Simulation summary

UCd2O5 (uranium cadmium oxide) (space group C2/c), under biaxial strain of +2% in the (001) plane / PBEsol (remark: doubtful: two programs disagree under PBEsol) / hole eff. mass (directional harmonic avg.): 2.060 m_0
Br1 F5 (space group Cmc2_1) / GLLB-SC (remark: doubtful) / hole eff. mass (directional harmonic avg.): 2.579 m_0
C6H8N10O10 (space group P-1), +1% (001) biaxial strain, out-of-plane dimension fixed / r2SCAN+D3(BJ) (remark: doubtful) / hole eff. mass (directional harmonic avg.): 2.721 m_0
Cd1 Cs2 Se3 Sn1 Te1 (space group Cmc2_1) / r2SCAN+D3(BJ)-ATM / hole eff. mass (directional harmonic avg.): 0.686 m_0
In3GaAlSb5 (indium gallium aluminum antimonide) (space group Imm2) / r2SCAN / hole eff. mass (directional harmonic avg.): 0.060 m_0
Mg4Ge3Se5Te2 (space group R3m) / PBEsol / hole eff. mass (directional harmonic avg.): 0.939 m_0
Ga1 O4 Sb1 (space group C2/m), +0.75% shear deformation between [010] and [001] / PBEsol (remark: doubtful) / hole eff. mass (directional harmonic avg.): 5.664 m_0
C12H10Cl2ZnN2O4 (space group P-1) / LDA (remark: doubtful) / hole eff. mass (directional harmonic avg.): 1.416 m_0
C1 F4 (space group Cmc2_1), at 2 GPa / r2SCAN+D3(BJ) (remark: doubtful) / hole eff. mass (directional harmonic avg.): 5.598 m_0
C4H8N10O8 (space group P-1), under biaxial strain of +3% in the (001) plane / HSE06+D3(BJ) (remark: doubtful) / hole eff. mass (directional harmonic avg.): 6.245 m_0
Bi1 Ca1 La1 O6 Zr1 (space group R3) / PBEsol / hole eff. mass (directional harmonic avg.): 2.418 m_0 / optical transition energy (median): 6.845 eV
Ca1 Mn1 Na2 O8 P2 (space group P-3m1) / HLE16 (remark: doubtful) / hole eff. mass (directional harmonic avg.): 2.385 m_0
Si3C4 (space group C2/m), +4.5% shear strain between [100] and [010] / PBEsol / hole eff. mass (directional harmonic avg.): 0.464 m_0 / energy difference ΔE with respect to the unstrained lattice: 12.41 meV/atom / shearing stress (τ): 8.815 GPa
RbKZrCl6 (space group I-4) / LDA (remark: doubtful) / hole eff. mass (directional harmonic avg.): 2.224 m_0
C6HBr2N3O6 (space group C2) / LDA (remark: doubtful) / hole eff. mass (directional harmonic avg.): 4.104 m_0
Mo4 S1 Se3 Te4 (space group Cm), +3.6% shear deformation between [010] and [100] / r2SCAN+rVV10 / hole eff. mass (directional harmonic avg.): 1.571 m_0 / energy difference ΔE with respect to the unstrained lattice: 1.586 meV/atom / shearing stress (τ): 0.593 GPa